DFT results

mBJ gives PbMgS2 (space group P3m1, trigonal) a calculated band gap Eg of 2.03 eV.
DFT-PBE predicts that LuScSi2O7 (space group C2, monoclinic) (lattice parameters set to YLuSi2O7 values) has a mean nearest-neighbor separation of 1.763 angstrom and an avg. NN distance at the Sc site (6 neighbors) of 2.200 angstrom.
DFT-PBEsol predicts that YGa3N4 (space group Pm-3m, cubic) has a cell volume per atom of 11.1 Å³/atom.
DFT-PBE gives ferroelectric orthorhombic hafnium(IV) oxide a ΔEf of -3.54 eV atom⁻¹. As measured, HfO2 (monoclinic, P21/c) has a formation enthalpy of -1144.7 kJ/mol (298 K).
DFT-PBE gives CdNiO2 (space group R-3m, rhombohedral) ((0001) biaxial strain, ε = -1.2%) a cell volume per atom of 11.2 Å³/atom.
DFT-PBEsol predicts that CuAlNI (space group R3m, rhombohedral) has a ΔEf of 0.19 eV atom⁻¹.
AM05 gives ordered Sn0.75Si0.25O2 (space group Cmmm, orthorhombic) a calculated minimum direct band gap of 0.869 eV.
PBE+D3(BJ) predicts that ordered MgS0.625Se0.375 (space group P3m1, trigonal) has a directional harmonic mean hole mass ⟨1/mh*⟩⁻¹ of 0.758 mₑ.
PBE+D3(BJ) predicts that Ta2Re2S7Se (space group P3m1) has a cell volume per atom of 18.1 Å³/atom.
DFT-PBEsol predicts that PbTiO3 (lead(II) titanate) (space group Pm-3m, cubic) (lattice parameters set to PbHfO3 values) (remark: doubtful) has a directional harmonic mean hole mass ⟨1/mh*⟩⁻¹ of 1.671 mₑ.
DFT-PBEsol predicts that Pd4GeTi (space group P-6m2, hexagonal) (pressurized to 3 GPa) has a change in cell volume of -1.550 %.
DFT-PBEsol predicts that ordered Zr0.8Ti0.2N (space group R-3m, rhombohedral) ((0001) biaxial strain, ε = +0.5%) has a cell volume per atom of 11.4 Å³/atom.
GLLB-SC predicts that thortveitite-type In2Ge2O7 (space group C2/m) (at 6 GPa) has a calculated minimum direct band gap of 4.708 eV. Experiment gives In2Ge2O7 (C2/m) at ambient pressure a band gap of 4.43 eV.
DFT-PBE gives MnPC (space group Pmm2, orthorhombic) a total magnetic moment per atom of 0.96 Bohr magnetons per atom.
PET-OMat-S (machine-learned potential) predicts that Ag3Ge (space group Pm-3m) has a cell volume per atom of 17.9 Å³/atom.
DFT-PBE predicts that a two-dimensional crystal of GaSbBr6 (both in-plane lattice constants changed by +1.5%) has an electron affinity of 4.52 eV.